Within GGA-PBEsol, CuSn2 [Fm-3m] is found to have a lattice constant a of 6.396 Å.
Si incorporated on the Ga sublattice (site 5 of 5) in trigonal Ga5AlN3As3 [P3m1, No. 156] (1/15 substitution) was studied in r²SCAN, where its lattice constant a equals 3.591 Å, its lattice constant c equals 17.77 Å, its mean distance from the doped site to its nearest neighbour equals 1.762 Å and its change in volume per atom equals 0.418 %.